Relaxed structures from a DFT study of the reaction O-BiCl2* + Sb(SiMe3)3 → O-BiCl(Sb(SiMe3)2)* + SiMe3Cl (ligand swap with a co-reactant; following O-H* + BiCl3 → O-BiCl2* + HCl; the grafted Bi is bonded to one O of the surface) on α-cristobalite SiO2(101) with 4.9 single silanols per nm²

They can include metastable forms and reference structures, such as a clean host or a free molecule. Learned potentials proposed many of the starting structures, and made any amorphous part.

A slab (BiC9Cl2H42O64SbSi35), relaxed in r2SCAN+rVV10 with the first 40 atoms held:
154
Lattice="12.8567 0 0 -2.0524 12.6918 0 0 0 30" pbc="T T F"
H 7.08 2.814 6
H 3.353 5.987 6
H -0.375 9.16 6
H 8.755 12.333 6
H 1.73 0.184 6.474
H 10.859 3.357 6.474
H 7.132 6.53 6.474
H 3.405 9.703 6.474
O 5.86 1.102 7.332
O 2.133 4.275 7.332
O 11.262 7.448 7.332
O 7.535 10.621 7.332
Si 6.589 2.542 7.355
Si 2.862 5.715 7.355
Si -0.866 8.888 7.355
Si 8.264 12.061 7.355
Si 2.254 0.294 7.843
O 9.266 0.518 7.774
Si 11.383 3.467 7.843
O 5.539 3.691 7.774
Si 7.656 6.64 7.843
O 1.812 6.864 7.774
Si 3.929 9.813 7.843
O 10.942 10.037 7.774
O 0 2.816 7.898
O 9.129 5.989 7.898
O 5.402 9.162 7.898
O 1.675 12.335 7.898
Si 5.232 0.017 8.345
O 2.383 1.84 8.29
Si 1.505 3.19 8.345
O 11.512 5.013 8.29
Si 10.634 6.363 8.345
O 7.785 8.186 8.29
Si 6.907 9.536 8.345
O 4.058 11.358 8.29
O 7.806 2.577 8.414
O 4.078 5.75 8.414
O 0.351 8.923 8.414
O 9.48 12.096 8.414
Si 5.381 4.898 8.849
Si 10.775 11.235 8.847
Si 9.107 1.719 8.852
O 10.409 2.673 8.865
O 6.683 5.851 8.863
Si 1.645 8.064 8.851
O 2.955 9.013 8.865
O -0.777 12.191 8.866
O 5.258 0.649 9.835
O 1.527 3.782 9.849
O 10.671 7.023 9.813
O 6.951 10.153 9.835
O 1.414 7.475 10.336
O 10.523 10.644 10.323
O 8.927 1.145 10.355
O 5.209 4.358 10.361
O 9.294 5.291 11.192
O 1.798 11.634 11.234
Si 4.605 0.364 11.282
O 0.091 2.14 11.342
Si 0.894 3.543 11.311
Si 10.025 6.738 11.257
O 5.519 8.494 11.282
Si 6.332 9.893 11.297
O 8.966 7.896 11.626
O 5.315 11.106 11.632
O 3.599 1.57 11.67
O -0.114 4.754 11.651
Si 11.096 10.786 11.829
Si 9.435 1.334 11.881
Si 5.714 4.556 11.886
Si 1.935 7.669 11.856
O -0.292 10.138 11.898
O 3.404 7.003 11.998
O 10.891 0.683 12.112
O 7.192 3.949 12.098
O -1.631 12.346 12.242
O 9.554 2.895 12.279
Si 8.744 4.291 12.345
O 5.786 6.104 12.348
O 2.089 9.22 12.254
Si 1.205 10.583 12.345
O 5.778 0.378 12.414
Si 12.446 1.022 12.4
O 2.067 3.552 12.431
O 11.193 6.765 12.371
Si 4.907 7.461 12.362
O 7.489 9.894 12.422
Si 5.076 12.24 12.749
O 8.373 0.573 12.843
Si 3.421 2.74 12.777
O 4.688 3.729 12.815
Si -0.358 5.905 12.766
O 0.927 6.879 12.848
Si 8.811 9.022 12.791
O 10.08 10.022 12.822
O 8.944 5.016 13.793
O 4.992 8.254 13.787
O 1.235 11.238 13.787
O -0.138 1.636 13.891
H 9.846 5.02 14.144
O -0.743 5.22 14.195
O 8.661 8.328 14.241
O 4.786 11.551 14.204
O 3.353 2.114 14.278
H 8.492 7.381 14.262
H 4.976 10.609 14.312
H -0.283 4.414 14.445
H 4.513 7.906 14.543
H 0.117 1.008 14.578
H 2.506 1.877 14.682
H 9.153 2.392 14.926
H 5.303 4.241 15.31
Bi 2.3 12.305 15.28
H 7.038 4.552 15.414
H 7.174 12.063 15.406
H 10.748 2.408 15.68
C 9.675 2.499 15.878
C 6.088 4.658 15.943
H 5.898 5.73 16.069
H 9.48 3.505 16.254
Cl 2.123 0.252 16.397
H 8.615 12.062 16.436
C 7.527 12.185 16.431
Cl 2.76 10.243 16.621
H 7.099 11.379 17.031
Si 9.123 1.183 17.087
Sb 6.551 1.315 17.244
Si 6.113 3.825 17.618
H 3.668 3.445 17.82
H 8.401 4.588 18.241
C 4.424 3.962 18.415
H 4.13 5.013 18.496
H 11.026 1.446 18.625
C 9.939 1.478 18.748
C 7.413 4.628 18.703
H 7.164 5.682 18.856
H 4.663 10.739 18.899
H 1.886 12.02 19.024
H 9.675 2.454 19.16
H 4.41 3.534 19.418
H 9.667 0.716 19.481
Si 6.127 0.348 19.596
H 3.714 0.978 19.604
H 6.068 11.532 19.626
H 7.479 4.152 19.683
C 4.986 11.407 19.699
C 4.287 0.061 19.754
H 4.77 10.921 20.655
H 2.002 12.37 20.753
H 7.767 1.735 20.875
C 6.706 1.498 20.959
H 6.148 2.437 20.955
H 6.544 1.022 21.931

A slab (BiC9Cl2H42O64SbSi35), relaxed in r2SCAN+rVV10 with the first 40 atoms held:
154
Lattice="12.8567 0 0 -2.0524 12.6918 0 0 0 30" pbc="T T F"
H 7.08 2.814 6
H 3.353 5.987 6
H -0.375 9.16 6
H 8.755 12.333 6
H 1.73 0.184 6.474
H 10.859 3.357 6.474
H 7.132 6.53 6.474
H 3.405 9.703 6.474
O 5.86 1.102 7.332
O 2.133 4.275 7.332
O 11.262 7.448 7.332
O 7.535 10.621 7.332
Si 6.589 2.542 7.355
Si 2.862 5.715 7.355
Si -0.866 8.888 7.355
Si 8.264 12.061 7.355
Si 2.254 0.294 7.843
O 9.266 0.518 7.774
Si 11.383 3.467 7.843
O 5.539 3.691 7.774
Si 7.656 6.64 7.843
O 1.812 6.864 7.774
Si 3.929 9.813 7.843
O 10.942 10.037 7.774
O 0 2.816 7.898
O 9.129 5.989 7.898
O 5.402 9.162 7.898
O 1.675 12.335 7.898
Si 5.232 0.017 8.345
O 2.383 1.84 8.29
Si 1.505 3.19 8.345
O 11.512 5.013 8.29
Si 10.634 6.363 8.345
O 7.785 8.186 8.29
Si 6.907 9.536 8.345
O 4.058 11.358 8.29
O 7.806 2.577 8.414
O 4.078 5.75 8.414
O 0.351 8.923 8.414
O 9.48 12.096 8.414
Si 5.382 4.897 8.845
Si 10.774 11.235 8.85
Si 9.106 1.718 8.852
O 10.408 2.674 8.866
O 6.682 5.853 8.862
Si 1.65 8.065 8.857
O 2.953 9.02 8.862
O -0.778 12.19 8.866
O 5.243 0.649 9.835
O 1.512 3.782 9.849
O 10.669 7.018 9.817
O 6.933 10.192 9.818
O 5.222 4.328 10.345
O 10.515 10.646 10.327
O 8.92 1.141 10.352
O 1.475 7.481 10.352
O 9.269 5.305 11.205
O 5.478 8.523 11.216
Si 4.574 0.402 11.283
Si 0.867 3.566 11.31
Si 10.009 6.746 11.256
Si 6.275 9.929 11.26
O 1.734 11.69 11.264
O 0.067 2.16 11.361
O -0.134 4.79 11.634
O 8.952 7.915 11.604
O 5.255 11.131 11.619
O 3.591 1.634 11.653
Si 11.067 10.792 11.842
Si 9.418 1.333 11.881
Si 5.724 4.565 11.865
Si 1.957 7.713 11.886
O -0.324 10.146 11.935
O 10.873 0.681 12.12
O 7.188 3.94 12.124
O 3.43 7.09 12.129
O 5.834 6.129 12.243
O 2.074 9.274 12.249
O 9.551 2.895 12.269
O -1.662 12.351 12.253
O 5.747 0.414 12.416
Si 12.424 1.035 12.416
O 2.041 3.597 12.428
Si 8.742 4.289 12.357
O 11.167 6.784 12.384
Si 4.97 7.488 12.364
O 7.439 9.937 12.381
Si 1.17 10.62 12.372
Si 8.743 9.05 12.744
Si 5.035 12.261 12.748
O 8.346 0.577 12.838
Si 3.405 2.799 12.764
O 4.667 3.795 12.805
Si -0.365 5.938 12.757
O 0.913 6.918 12.839
O 10.037 10.014 12.824
O 8.983 4.996 13.807
O 5.194 8.191 13.819
O 1.203 11.249 13.824
O -0.164 1.643 13.905
H 9.885 4.929 14.153
O -0.74 5.251 14.188
H 6.1 8.161 14.158
O 8.367 8.344 14.163
O 4.746 11.575 14.206
O 3.333 2.174 14.265
H 8.763 7.486 14.348
H 4.854 10.619 14.303
H -0.207 4.51 14.489
H 0.146 1.031 14.585
H 2.483 1.958 14.675
H 9.011 2.281 14.991
H 5.241 4.368 15.185
Bi 2.228 12.395 15.298
H 6.961 4.713 15.391
H 10.569 2.363 15.819
C 5.975 4.826 15.849
H 6.822 12.011 15.793
H 5.75 5.896 15.912
C 9.488 2.481 15.952
H 9.287 3.522 16.214
Cl 2.012 0.368 16.328
Cl 2.627 10.443 16.789
H 8.296 12.091 16.773
C 7.211 12.237 16.787
Si 8.857 1.306 17.264
Sb 6.289 1.529 17.322
H 6.784 11.515 17.486
H 3.44 3.752 17.65
Si 5.899 4.067 17.554
H 8.175 4.804 18.239
C 4.178 4.273 18.264
H 3.907 5.332 18.293
C 7.172 4.881 18.663
H 6.938 5.946 18.766
C 9.623 1.732 18.92
H 10.712 1.654 18.851
H 4.344 11.038 19.143
H 1.545 12.333 19.067
H 9.378 2.751 19.226
H 4.104 3.879 19.28
H 3.353 1.308 19.589
Si 5.762 0.675 19.698
H 9.292 1.054 19.708
H 7.192 4.443 19.662
C 3.917 0.394 19.79
C 4.615 11.745 19.93
H 5.699 11.872 19.919
H 3.643 0.042 20.79
H 5.731 2.833 20.948
H 4.34 11.303 20.892
C 6.282 1.894 21.025
H 7.348 2.122 20.978
H 6.072 1.468 22.012

A slab (BiCl2H15O64Si32), relaxed in r2SCAN+rVV10 with the first 40 atoms held:
114
Lattice="12.8567 0 0 -2.0524 12.6918 0 0 0 30" pbc="T T F"
H 7.08 2.814 6
H 3.353 5.987 6
H -0.375 9.16 6
H 8.755 12.333 6
H 1.73 0.184 6.474
H 10.859 3.357 6.474
H 7.132 6.53 6.474
H 3.405 9.703 6.474
O 5.86 1.102 7.332
O 2.133 4.275 7.332
O 11.262 7.448 7.332
O 7.535 10.621 7.332
Si 6.589 2.542 7.355
Si 2.862 5.715 7.355
Si -0.866 8.888 7.355
Si 8.264 12.061 7.355
Si 2.254 0.294 7.843
O 9.266 0.518 7.774
Si 11.383 3.467 7.843
O 5.539 3.691 7.774
Si 7.656 6.64 7.843
O 1.812 6.864 7.774
Si 3.929 9.813 7.843
O 10.942 10.037 7.774
O 0 2.816 7.898
O 9.129 5.989 7.898
O 5.402 9.162 7.898
O 1.675 12.335 7.898
Si 5.232 0.017 8.345
O 2.383 1.84 8.29
Si 1.505 3.19 8.345
O 11.512 5.013 8.29
Si 10.634 6.363 8.345
O 7.785 8.186 8.29
Si 6.907 9.536 8.345
O 4.058 11.358 8.29
O 7.806 2.577 8.414
O 4.078 5.75 8.414
O 0.351 8.923 8.414
O 9.48 12.096 8.414
Si 10.775 11.236 8.846
Si 9.106 1.719 8.852
O 10.409 2.673 8.865
Si 5.38 4.896 8.853
O 6.683 5.848 8.864
Si 1.646 8.066 8.851
O 2.955 9.014 8.865
O -0.776 12.191 8.866
O 5.28 0.657 9.828
O 1.53 3.785 9.848
O 10.663 7.011 9.82
O 6.943 10.152 9.836
O 1.414 7.493 10.342
O 10.531 10.643 10.322
O 8.919 1.142 10.35
O 5.196 4.355 10.365
O 9.3 5.278 11.225
O 1.811 11.621 11.174
Si 4.614 0.356 11.263
O 0.087 2.145 11.33
Si 0.899 3.544 11.31
Si 10.026 6.727 11.27
O 5.55 8.459 11.281
Si 6.335 9.875 11.3
O 3.594 1.552 11.638
O 8.969 7.887 11.641
O -0.098 4.761 11.657
O 5.295 11.065 11.652
Si 11.095 10.797 11.829
Si 9.426 1.319 11.878
Si 5.705 4.527 11.894
Si 1.939 7.678 11.861
O -0.287 10.157 11.91
O 3.406 7.015 11.998
O 10.886 0.667 12.09
O 7.187 3.929 12.083
O -1.634 12.356 12.239
O 9.548 2.874 12.291
O 2.091 9.232 12.272
Si 1.219 10.598 12.301
O 5.767 0.352 12.411
Si 12.434 1.029 12.386
O 2.074 3.534 12.427
Si 8.736 4.269 12.366
O 5.764 6.07 12.373
O 11.201 6.764 12.377
Si 4.915 7.446 12.369
O 7.499 9.894 12.415
O 8.367 0.544 12.828
Si 3.417 2.701 12.767
O 4.694 3.678 12.825
Si -0.348 5.909 12.775
Si 8.818 9.024 12.796
O 10.088 10.024 12.82
Si 5.067 12.217 12.754
O 0.932 6.892 12.853
O 1.264 11.337 13.714
O 8.905 4.968 13.826
O 5.007 8.249 13.786
O -0.157 1.664 13.868
O 3.301 2.016 14.245
H 9.802 5.011 14.184
O -0.724 5.229 14.205
O 4.766 11.553 14.221
H 8.451 7.423 14.306
O 8.677 8.356 14.257
H 5.008 10.627 14.354
H -0.249 4.436 14.47
H 4.502 7.936 14.541
H -0.08 1.042 14.6
H 2.421 1.81 14.586
Bi 2.221 12.186 15.307
Cl -0.025 12.686 16.331
Cl 2.634 9.997 16.388

A slab (BiC6ClH33O64SbSi34), relaxed in r2SCAN+rVV10 with the first 40 atoms held:
140
Lattice="12.8567 0 0 -2.0524 12.6918 0 0 0 30" pbc="T T F"
H 7.08 2.814 6
H 3.353 5.987 6
H -0.375 9.16 6
H 8.755 12.333 6
H 1.73 0.184 6.474
H 10.859 3.357 6.474
H 7.132 6.53 6.474
H 3.405 9.703 6.474
O 5.86 1.102 7.332
O 2.133 4.275 7.332
O 11.262 7.448 7.332
O 7.535 10.621 7.332
Si 6.589 2.542 7.355
Si 2.862 5.715 7.355
Si -0.866 8.888 7.355
Si 8.264 12.061 7.355
Si 2.254 0.294 7.843
O 9.266 0.518 7.774
Si 11.383 3.467 7.843
O 5.539 3.691 7.774
Si 7.656 6.64 7.843
O 1.812 6.864 7.774
Si 3.929 9.813 7.843
O 10.942 10.037 7.774
O 0 2.816 7.898
O 9.129 5.989 7.898
O 5.402 9.162 7.898
O 1.675 12.335 7.898
Si 5.232 0.017 8.345
O 2.383 1.84 8.29
Si 1.505 3.19 8.345
O 11.512 5.013 8.29
Si 10.634 6.363 8.345
O 7.785 8.186 8.29
Si 6.907 9.536 8.345
O 4.058 11.358 8.29
O 7.806 2.577 8.414
O 4.078 5.75 8.414
O 0.351 8.923 8.414
O 9.48 12.096 8.414
Si 5.382 4.896 8.846
Si 9.104 1.718 8.854
O 10.409 2.671 8.866
O 6.682 5.852 8.862
Si 1.651 8.064 8.851
O 2.951 9.022 8.863
Si 10.776 11.237 8.851
O -0.775 12.191 8.866
O 1.526 3.803 9.838
O 10.677 7.009 9.821
O 6.952 10.206 9.809
O 5.212 0.618 9.85
O 5.218 4.33 10.346
O 1.475 7.46 10.338
O 10.544 10.662 10.341
O 8.89 1.153 10.353
O 9.298 5.281 11.222
O 5.477 8.525 11.153
Si 6.276 9.931 11.239
Si 4.597 0.424 11.333
O 0.119 2.131 11.303
Si 0.89 3.555 11.297
Si 10.029 6.726 11.263
O 1.733 11.723 11.411
O -0.147 4.749 11.636
O 8.967 7.892 11.607
O 5.256 11.125 11.603
O 3.633 1.668 11.7
Si 9.417 1.316 11.876
Si 5.733 4.576 11.861
Si 1.969 7.679 11.865
Si 11.067 10.807 11.865
O 10.888 0.678 12.032
O -0.324 10.161 12.002
O 7.192 3.937 12.106
O 3.452 7.078 12.101
O 5.873 6.147 12.214
O 2.076 9.243 12.228
O 9.546 2.872 12.3
Si 4.992 7.495 12.311
O -1.661 12.36 12.307
O 5.806 0.441 12.416
Si 12.421 1.052 12.38
O 2.054 3.612 12.418
Si 8.744 4.27 12.368
O 11.189 6.77 12.39
O 7.43 9.906 12.372
Si 1.183 10.581 12.435
Si 8.743 9.033 12.735
O 8.393 0.523 12.85
Si 3.424 2.837 12.809
O 4.673 3.856 12.831
Si -0.351 5.903 12.755
O 0.934 6.879 12.819
O 10.018 10.019 12.82
Si 5.053 12.241 12.757
O -0.256 1.735 13.847
O 8.956 4.985 13.822
O 5.229 8.23 13.754
O 1.248 11.034 13.959
H 6.141 8.208 14.083
H 9.856 4.941 14.175
O -0.694 5.224 14.199
O 8.381 8.312 14.156
H 4.93 10.532 14.172
O 4.755 11.484 14.18
O 3.34 2.269 14.318
H 8.676 7.398 14.257
H -0.268 4.384 14.399
H 0.106 1.178 14.55
H 2.514 1.909 14.67
H 2.633 8.265 14.749
H -0.025 8.467 14.847
H -1.016 9.924 14.908
H 11.1 8.348 15.204
H 3.419 6.77 15.266
C -0.855 8.948 15.366
C 2.708 7.545 15.566
Bi 1.996 12.102 15.57
H 1.729 7.079 15.688
Cl 1.699 0.326 16.056
H 5.068 9.892 16.243
H 5.7 8.305 16.694
C 4.998 9.092 16.981
Si 3.269 8.381 17.139
Si -0.562 9.115 17.201
H 0.189 6.748 17.509
H 10.884 11.124 17.569
H 9.952 9.631 17.745
Sb 1.668 10.291 17.831
H 11.341 6.961 17.901
H 5.329 9.504 17.938
C -0.524 7.415 17.995
C 10.91 10.111 17.97
H 3.998 6.345 18.315
C 3.287 7.144 18.547
H 2.311 6.685 18.707
H -0.279 7.463 19.058
H 11.011 10.177 19.055
H 3.599 7.609 19.484

A slab (BiC6ClH33O64SbSi34), relaxed in r2SCAN+rVV10 with the first 40 atoms held:
140
Lattice="12.8567 0 0 -2.0524 12.6918 0 0 0 30" pbc="T T F"
H 7.08 2.814 6
H 3.353 5.987 6
H -0.375 9.16 6
H 8.755 12.333 6
H 1.73 0.184 6.474
H 10.859 3.357 6.474
H 7.132 6.53 6.474
H 3.405 9.703 6.474
O 5.86 1.102 7.332
O 2.133 4.275 7.332
O 11.262 7.448 7.332
O 7.535 10.621 7.332
Si 6.589 2.542 7.355
Si 2.862 5.715 7.355
Si -0.866 8.888 7.355
Si 8.264 12.061 7.355
Si 2.254 0.294 7.843
O 9.266 0.518 7.774
Si 11.383 3.467 7.843
O 5.539 3.691 7.774
Si 7.656 6.64 7.843
O 1.812 6.864 7.774
Si 3.929 9.813 7.843
O 10.942 10.037 7.774
O 0 2.816 7.898
O 9.129 5.989 7.898
O 5.402 9.162 7.898
O 1.675 12.335 7.898
Si 5.232 0.017 8.345
O 2.383 1.84 8.29
Si 1.505 3.19 8.345
O 11.512 5.013 8.29
Si 10.634 6.363 8.345
O 7.785 8.186 8.29
Si 6.907 9.536 8.345
O 4.058 11.358 8.29
O 7.806 2.577 8.414
O 4.078 5.75 8.414
O 0.351 8.923 8.414
O 9.48 12.096 8.414
Si 5.381 4.895 8.849
Si 10.774 11.236 8.848
Si 9.105 1.718 8.854
O 10.409 2.672 8.866
O 6.682 5.85 8.863
Si 1.651 8.066 8.857
O 2.955 9.019 8.862
O -0.777 12.19 8.867
O 5.246 0.663 9.829
O 1.519 3.783 9.847
O 10.675 7.004 9.822
O 6.944 10.185 9.819
O 5.207 4.329 10.35
O 10.514 10.647 10.325
O 8.906 1.146 10.353
O 1.47 7.504 10.362
O 9.301 5.261 11.216
O 5.506 8.475 11.187
O 1.756 11.657 11.188
Si 4.582 0.384 11.275
O 0.079 2.141 11.343
Si 0.887 3.544 11.31
Si 10.023 6.711 11.26
Si 6.285 9.892 11.254
O -0.118 4.766 11.641
O 8.954 7.869 11.608
O 5.249 11.074 11.62
O 3.584 1.59 11.677
Si 11.057 10.787 11.841
Si 9.404 1.306 11.886
Si 5.71 4.535 11.875
Si 1.954 7.717 11.897
O -0.324 10.155 11.933
O 10.869 0.664 12.09
O 7.186 3.927 12.101
O 3.429 7.103 12.126
O 9.533 2.86 12.312
O 5.815 6.096 12.277
O 2.059 9.275 12.298
Si 1.175 10.637 12.323
O -1.676 12.34 12.275
O 5.756 0.367 12.398
Si 12.414 1.03 12.402
O 2.057 3.568 12.425
Si 8.736 4.261 12.366
O 11.18 6.761 12.39
Si 4.977 7.473 12.354
O 7.445 9.894 12.381
Si 8.751 9.01 12.741
Si 5.031 12.21 12.746
O 8.35 0.516 12.832
Si 3.407 2.752 12.801
O 4.676 3.746 12.821
Si -0.351 5.912 12.761
O 0.916 6.91 12.847
O 10.036 9.986 12.812
O 1.203 11.386 13.724
O 8.95 4.985 13.816
O 5.209 8.214 13.79
O -0.197 1.668 13.883
H 9.853 4.947 14.163
O -0.71 5.225 14.197
H 6.105 8.159 14.15
O 8.407 8.292 14.165
H 4.881 10.533 14.236
O 4.739 11.491 14.194
O 3.315 2.158 14.302
H 8.695 7.376 14.261
H -0.237 4.422 14.437
H -0.473 8.559 14.499
H 0.036 1.059 14.593
H 2.493 1.774 14.631
H -0.978 10.125 15.138
C -0.926 9.057 15.359
Bi 2.181 12.034 15.429
H 10.906 8.687 15.463
Cl 1.91 0.082 16.268
H 0.482 6.343 16.486
Sb 2.516 9.34 16.456
Si 0.037 8.744 16.926
C 0.066 6.912 17.319
H -0.952 6.551 17.495
H 5.247 11.418 17.908
H -0.799 10.741 18.146
H 0.659 6.696 18.21
C -0.742 9.673 18.353
H 5.622 9.77 18.406
H 11.094 9.301 18.498
H 2.536 12.67 18.613
C 5.04 10.656 18.665
Si 3.209 10.264 18.769
H 1.209 11.696 19.238
H -0.202 9.527 19.29
C 2.291 11.825 19.264
H 5.406 11.034 19.624
H 3.478 8.017 19.795
C 2.933 8.927 20.054
H 1.878 8.667 20.155
H 2.576 12.114 20.28
H 3.29 9.265 21.032

A slab (BiC6ClH33O64SbSi34), relaxed in r2SCAN+rVV10 with the first 40 atoms held:
140
Lattice="12.8567 0 0 -2.0524 12.6918 0 0 0 30" pbc="T T F"
H 7.08 2.814 6
H 3.353 5.987 6
H -0.375 9.16 6
H 8.755 12.333 6
H 1.73 0.184 6.474
H 10.859 3.357 6.474
H 7.132 6.53 6.474
H 3.405 9.703 6.474
O 5.86 1.102 7.332
O 2.133 4.275 7.332
O 11.262 7.448 7.332
O 7.535 10.621 7.332
Si 6.589 2.542 7.355
Si 2.862 5.715 7.355
Si -0.866 8.888 7.355
Si 8.264 12.061 7.355
Si 2.254 0.294 7.843
O 9.266 0.518 7.774
Si 11.383 3.467 7.843
O 5.539 3.691 7.774
Si 7.656 6.64 7.843
O 1.812 6.864 7.774
Si 3.929 9.813 7.843
O 10.942 10.037 7.774
O 0 2.816 7.898
O 9.129 5.989 7.898
O 5.402 9.162 7.898
O 1.675 12.335 7.898
Si 5.232 0.017 8.345
O 2.383 1.84 8.29
Si 1.505 3.19 8.345
O 11.512 5.013 8.29
Si 10.634 6.363 8.345
O 7.785 8.186 8.29
Si 6.907 9.536 8.345
O 4.058 11.358 8.29
O 7.806 2.577 8.414
O 4.078 5.75 8.414
O 0.351 8.923 8.414
O 9.48 12.096 8.414
Si 5.382 4.896 8.846
Si 9.104 1.718 8.854
O 10.409 2.671 8.866
O 6.682 5.852 8.862
Si 1.651 8.064 8.851
O 2.951 9.022 8.863
Si 10.776 11.237 8.851
O -0.775 12.19 8.866
O 1.526 3.804 9.838
O 10.676 7.01 9.82
O 6.951 10.208 9.809
O 5.212 0.617 9.85
O 5.221 4.329 10.348
O 1.475 7.461 10.338
O 10.541 10.662 10.34
O 8.892 1.153 10.354
O 9.291 5.287 11.222
O 5.471 8.531 11.152
Si 6.273 9.936 11.237
Si 4.595 0.43 11.333
O 0.112 2.138 11.303
Si 0.887 3.56 11.296
Si 10.025 6.73 11.262
O 1.726 11.732 11.417
O -0.148 4.757 11.63
O 8.966 7.9 11.603
O 5.255 11.132 11.6
O 3.635 1.679 11.691
Si 9.416 1.32 11.879
Si 5.729 4.581 11.864
Si 1.966 7.684 11.866
Si 11.064 10.809 11.865
O 10.886 0.682 12.041
O -0.328 10.163 12.002
O 7.188 3.943 12.118
O 3.449 7.084 12.104
O 5.869 6.153 12.211
O 2.074 9.249 12.224
O 9.543 2.877 12.296
Si 4.989 7.501 12.311
O -1.664 12.363 12.302
O 5.804 0.447 12.416
Si 12.42 1.057 12.381
O 2.049 3.616 12.418
Si 8.742 4.276 12.371
O 11.184 6.773 12.389
O 7.426 9.911 12.37
Si 1.179 10.585 12.437
Si 8.739 9.038 12.734
Si 3.42 2.842 12.806
O 4.666 3.864 12.833
Si -0.355 5.907 12.753
O 0.929 6.885 12.82
O 10.014 10.024 12.821
Si 5.05 12.246 12.756
O 8.389 0.528 12.851
O -0.243 1.742 13.846
O 8.962 4.992 13.823
O 5.231 8.237 13.752
O 1.239 11.033 13.963
H 6.143 8.216 14.079
H 9.867 4.962 14.164
O -0.7 5.222 14.193
O 8.374 8.313 14.152
H 4.925 10.533 14.168
O 4.751 11.485 14.177
O 3.333 2.26 14.31
H 8.668 7.4 14.254
H -0.281 4.378 14.389
H 0.088 1.177 14.557
H 2.502 1.91 14.659
H 2.659 8.232 14.752
H -0.035 8.449 14.851
H -1.011 9.916 14.928
H 11.092 8.346 15.225
H 3.436 6.735 15.277
C -0.855 8.936 15.38
C 2.729 7.516 15.572
Bi 1.997 12.094 15.574
H 1.747 7.055 15.696
Cl 1.702 0.309 16.071
H 5.092 9.87 16.248
H 5.723 8.276 16.681
C 5.024 9.063 16.979
Si 3.293 8.358 17.141
Si -0.539 9.089 17.213
H 0.228 6.723 17.489
H 10.897 11.085 17.606
H 9.983 9.585 17.817
Sb 1.693 10.27 17.833
H 11.378 6.92 17.88
H 5.361 9.464 17.938
C -0.49 7.378 17.984
C 10.943 10.074 18.011
H 4.001 6.315 18.324
C 3.308 7.129 18.557
H 2.326 6.689 18.732
H -0.248 7.411 19.048
H 11.074 10.147 19.092
H 3.639 7.596 19.486

A slab (BiC6ClH33O64SbSi34), relaxed in r2SCAN+rVV10 with the first 40 atoms held:
140
Lattice="12.8567 0 0 -2.0524 12.6918 0 0 0 30" pbc="T T F"
H 7.08 2.814 6
H 3.353 5.987 6
H -0.375 9.16 6
H 8.755 12.333 6
H 1.73 0.184 6.474
H 10.859 3.357 6.474
H 7.132 6.53 6.474
H 3.405 9.703 6.474
O 5.86 1.102 7.332
O 2.133 4.275 7.332
O 11.262 7.448 7.332
O 7.535 10.621 7.332
Si 6.589 2.542 7.355
Si 2.862 5.715 7.355
Si -0.866 8.888 7.355
Si 8.264 12.061 7.355
Si 2.254 0.294 7.843
O 9.266 0.518 7.774
Si 11.383 3.467 7.843
O 5.539 3.691 7.774
Si 7.656 6.64 7.843
O 1.812 6.864 7.774
Si 3.929 9.813 7.843
O 10.942 10.037 7.774
O 0 2.816 7.898
O 9.129 5.989 7.898
O 5.402 9.162 7.898
O 1.675 12.335 7.898
Si 5.232 0.017 8.345
O 2.383 1.84 8.29
Si 1.505 3.19 8.345
O 11.512 5.013 8.29
Si 10.634 6.363 8.345
O 7.785 8.186 8.29
Si 6.907 9.536 8.345
O 4.058 11.358 8.29
O 7.806 2.577 8.414
O 4.078 5.75 8.414
O 0.351 8.923 8.414
O 9.48 12.096 8.414
Si 10.775 11.237 8.846
Si 9.105 1.719 8.851
O 10.409 2.672 8.865
Si 5.38 4.896 8.854
O 6.683 5.848 8.863
Si 1.646 8.066 8.852
O 2.956 9.013 8.865
O -0.776 12.191 8.866
O 5.261 0.655 9.832
O 1.539 3.791 9.842
O 10.66 7.004 9.824
O 6.964 10.154 9.833
O 8.909 1.138 10.347
O 1.419 7.5 10.348
O 10.529 10.652 10.325
O 5.197 4.353 10.364
O 9.313 5.265 11.243
O 5.566 8.436 11.24
O 1.823 11.606 11.189
Si 4.618 0.348 11.282
O 0.105 2.129 11.308
Si 0.911 3.533 11.301
Si 10.033 6.716 11.278
Si 6.339 9.857 11.284
O -0.105 4.738 11.642
O 5.297 11.044 11.627
O 3.6 1.534 11.69
O 8.976 7.874 11.656
Si 11.097 10.8 11.831
Si 9.426 1.302 11.871
Si 5.705 4.524 11.893
Si 1.944 7.672 11.868
O -0.288 10.157 11.907
O 3.416 7.023 12.004
O 10.893 0.657 12.058
O 7.187 3.918 12.077
O 9.545 2.855 12.296
O 2.074 9.219 12.311
Si 1.215 10.599 12.321
O -1.632 12.354 12.261
O 5.795 0.332 12.405
Si 12.434 1.03 12.369
O 2.079 3.531 12.418
Si 8.733 4.251 12.372
O 5.781 6.07 12.364
O 11.216 6.755 12.379
Si 4.932 7.446 12.355
O 7.49 9.871 12.416
Si 5.082 12.187 12.742
O 8.389 0.506 12.828
Si 3.419 2.703 12.804
O 4.692 3.69 12.828
Si -0.342 5.88 12.763
Si 8.822 9.023 12.796
O 10.086 10.026 12.82
O 0.944 6.859 12.851
O 1.243 11.344 13.726
O -0.191 1.694 13.847
O 8.892 4.936 13.84
O 5.057 8.263 13.76
H 9.795 5.03 14.173
O -0.707 5.187 14.192
H 5.039 10.521 14.226
O 4.819 11.465 14.194
O 3.31 2.103 14.304
H 8.268 7.52 14.343
O 8.71 8.371 14.272
H -0.301 4.337 14.387
H -0.215 8.536 14.38
H 4.407 8.128 14.468
H -0.137 1.088 14.593
H 2.48 1.723 14.612
H -0.796 10.013 15.152
H 11.148 8.509 15.323
C -0.7 8.932 15.273
Bi 2.303 11.974 15.392
H 0.858 6.183 16.235
Sb 2.7 9.256 16.383
Cl 0.071 12.625 16.452
Si 0.25 8.519 16.82
C 0.363 6.667 17.078
H -0.642 6.242 17.159
H 5.333 11.539 17.253
H 4.05 12.569 17.908
H 0.913 6.421 17.989
C 4.688 11.706 18.119
H -0.541 10.405 18.234
H 11.257 8.993 18.337
C -0.554 9.317 18.305
H 5.626 8.634 18.614
Si 3.684 10.185 18.584
H 5.329 11.992 18.959
H -0.084 9.019 19.243
C 4.825 8.892 19.31
H 1.657 11.364 19.429
H 4.288 7.974 19.555
C 2.401 10.686 19.85
H 5.284 9.268 20.229
H 1.875 9.821 20.256
H 2.896 11.197 20.682
